Computed values

According to HSE06 hybrid DFT, SnSi3O8 (space group Immm, No. 71) has a calculated smallest direct gap of 5.544 eV.

At the BLYP level, HfSiO4 (space group P2) shows a formation energy of -3.1 eV/atom. Experiment gives HfSiO4 (hafnon (zircon structure), I41/amd) a formation enthalpy of -2050.6 kJ/mol (298 K, drop solution calorimetry).